Calculated properties

Compound	Space group	Theory	Valence-band spin-orbit splitting Δ_SO [eV]	SOC-induced valence-band spin splitting [meV]	Linear spin-splitting coefficient for holes [eV Å]	Conduction-band spin splitting [meV]	Coefficient α of the linear-in-k spin splitting in the conduction band [eV Å]
Ca2SeS	P4/mmm, no. 123	r2SCAN + spin-orbit coupling	0.26	0.00	0.00	0.00	0.00
ZnSiSb2	I-42d, no. 122	r2SCAN + spin-orbit coupling	0.62	0.00	0.28	29	0.96